Task: estimate the r2SCAN+rVV10 result for Pd4Si [No. 65].
Answer: mean density of states in a window of roughly ±0.2 eV centred on EF 0.377 states/eV per atom